Simulation summary

ScSI [Pmmn], on the r2SCAN+rVV10 structure by evGW0 -> calculated least direct gap 3.83 eV